1. amorphous form of InGaZnO₄, O atom (bonded to 1 In, 2 Ga and 1 Zn; 3.12 Å from the defect) at an O vacancy holding one H (charge +1; as H on metal; the missing O was bonded to 1 In and 3 Ga; nearest metals Ga at 2.0 Å, Ga at 2.3 Å, Ga at 2.4 Å, In at 2.5 Å and Ga at 3.7 Å): r2SCAN meta-GGA (remark: not checked against measurements; a learned potential made the glass; without the cell's charged background, about 0.2 eV higher per unit of positive charge; with the core hole its sign may differ) O 1s BE shift (initial state only) vs. mean O BE of the defect-free film 0.58 eV, change in the atom's initial-state O 1s binding energy on introducing the defect 0.10 eV
2. CH2C(CH)N adsorbed on Si-terminated TaSi2(10-12): r2SCAN+rVV10//rev-vdW-DF2 (remark: the same calculation in rev-vdW-DF2 missed its lab check) formation energy w.r.t. CH₄(g) + NH₃(g) + H₂(g) 3.28 eV
3. CH₃CH(CH₃)CH₃ on the (10-15) surface of ruthenium: r2SCAN+rVV10//rev-vdW-DF2 (remark: the same calculation in rev-vdW-DF2 missed its lab check on binding energies) adsorption free energy in the harmonic approximation at 200 °C and 10 Pa 0.14 eV, adsorption free energy in the harmonic approximation at 300 °C and 10 Pa 0.38 eV, adsorption free energy in the harmonic approximation at 400 °C and 10 Pa 0.61 eV
4. the fcc Rh(111) / 2 atomic planes of bcc Ta(110) / fcc Rh(111) junction, listed from the bottom up, matched at 11:9:11 surface cells, strained by up to 0.4%, each crystal's close-packed rows turned from the last one's by 5° then 5°, the two leads aligned: r2SCAN meta-GGA (remark: an idealized interface) interlayer spacing at the bottom Rh/Ta interface 2.20 angstrom, shortest Rh-Ta nearest-neighbor distance between the lower Rh slab and the Ta 2.58 angstrom
5. pair of neutral Be and Ir atoms in vacuum, lowest state found, E(AB) − E(A) − E(B): scalar-relativistic r2SCAN (remark: not checked against measurements; lacks spin-orbit coupling, which matters here) potential energy of interaction with the atoms 1.3 Å apart 5.870 eV, potential energy of interaction with the atoms 1.4 Å apart 2.027 eV, potential energy of interaction with the atoms 1.5 Å apart -0.384 eV, potential energy of interaction with the atoms 1.6 Å apart -1.844 eV
6. gaseous TaCl4(StBu), name: (tert-butanethiolato)tetrachlorotantalum: r2SCAN-D4//ωB97X-D3(BJ) (remark: not checked against measurements) vertical IP 9.37 eV, adiabatic ionization energy 8.34 eV, VEA 2.10 eV, adiabatic electron affinity EA_ad 2.35 eV, vertical detachment energy (VDE) of the anion 2.56 eV
7. alpha-alumina, vacant O lattice site, neutral charge state: r2SCAN meta-GGA (remark: a lower structure may have been missed; this charge state may not be the stable one) distance of the 2 nearest-neighbour Al atoms from the vacant lattice site 1.76 angstrom, vacancy–Al distance (3rd to 4th nearest Al atoms) 1.98 angstrom
8. prereaction complex for MoOF₄(g) + Si(CH₃)(OSiH₃)₃(g) → MoO(CH₃)F₃(g) + SiF(OSiH₃)₃(g), singlet; second reactant: a molecular model of a methyl; surface modeled: a low-k organosilicate: PW6B95-D3(BJ)//ωB97X-D3(BJ) (remark: not checked against measurements) enthalpy at 298 K with respect to the infinitely separated reactants -61.9 kJ/mol
9. In-substituted, oxygen-deficient TiO₂ (α-PbO₂ type, 2 Ti replaced and 1 O removed per 12 f.u.), space group P1, fully optimized lattice, most stable atomic arrangement found: HSE06 on r2SCAN+rVV10 geometries (remark: not checked against measurements; the α-PbO2-type cell's phonons weren't tested) calculated band gap 4.3 eV
10. near-interfacial V_O in an amorphous HfO₂/In₃GaZn₂O₈ bilayer, both layers amorphous, 5.1 Å into the amorphous HfO2 from interface 1, total charge +2, reaction: H in the O vacancy + H on a nearby anion → the vacancy + H2: r2SCAN meta-GGA (remark: one path at one site in one model; the reactants have a lower arrangement; not checked against measurements) forward activation energy 0.48 eV, reaction energy -0.07 eV
11. Pca2₁ ZrO₂ with Al on 6.25% and Ta on 6.25% of the cation sites, unstressed, one Zr₂₈Al₂Ta₂O₆₄ special quasi-random structure, single-domain, long axis labelled 1, positive 3 along the polarization relative to the fluorite parent phase: DFT-LDA (remark: not checked against measurements) elastic tensor component C44 82 GPa, elastic tensor component C55 82 GPa, elastic tensor component C66 118 GPa
12. Cu lattice-matched in-plane to an Ni(111) substrate, 1 monolayer: r2SCAN+rVV10 vacuum level relative to the Fermi level 5.07 eV, shortest bond from the contact layer to a substrate Ni atom 2.49 angstrom, first-layer Bader charge per atom -0.01 e, top-layer spin magnetic moment per atom (Hirshfeld, absolute value) 0.02 Bohr magnetons, surface-layer d-band centre with respect to the Fermi level -2.61 eV
13. m-zirconia, point defect N_O, 3-fold O site, q = -1, 1e20 cm⁻³ defects, no phonon-carrier scattering: r2SCAN + T-matrix and Boltzmann transport (remark: this method missed its lab check on dopants that give free carriers; the host's anharmonic force constants fit less well than usual) mean phonon-defect scattering rate at 1.5 THz (mass perturbation only) 0.00030 ns⁻¹, mean phonon-defect scattering rate at 2 THz (mass perturbation only) 0.0010 ns⁻¹, mean phonon-defect scattering rate at 3 THz (mass perturbation only) 0.0086 ns⁻¹, mean phonon-defect scattering rate at 4 THz (mass perturbation only) 0.11 ns⁻¹, mean phonon-defect scattering rate at 6 THz (mass perturbation only) 0.56 ns⁻¹, mean phonon-defect scattering rate at 8 THz (mass perturbation only) 3.1 ns⁻¹
14. wurtzite-structure AlN with 33.3% of its cation sites occupied by Lu, (0001) film, -2% biaxial strain, Al₃₂Lu₁₆N₄₈ SQS cell, homogeneous polarization switching via the h-BN-like structure: r2SCAN+rVV10 average anion displacement during polarization switching, measured against the cations 1.222 angstrom, mean effective charge of an anion over its switching displacement -2.94 e
15. gaseous GeMe3F⁺, doublet, cation of: fluorotrimethylgermane: ωB97X-D3(BJ) largest ∠C–Ge–F 111 degrees
16. a 3-layer stack of MoS2 in AbA BcB CaC stacking, sites lettered from the bottom, anions in capitals, in an applied vertical field D/ε0, positive upward, atoms held fixed: HSE06 on r2SCAN+rVV10 geometries (remark: not checked against measurements) α⊥/(ε_0A) (electronic polarizability normalized by area A, slope of potential step vs. field) 15.21 angstrom